crystal & symmetry & functional & states at the Fermi level per eV per atom of its element (Ca 3d) & states at the Fermi level per eV per atom of its element (Rh 4d) & states at the Fermi level per eV per atom of its element (P 3p) \\
\hline
CaP2Rh2 & #139 & r²SCAN & 0.26 & 1.00 & 0.35 \\